How well do first-principles methods describe Cu2CoGeSe4 (I-42m)?

Density. Calculations give 5.59 g/cm³ with r²SCAN and 5.806 g/cm³ with PBEsol. Measurements give 5.57 g/cm³ (tetragonal, X-ray density) and 5.55 g/cm³ (tetragonal, experimental density).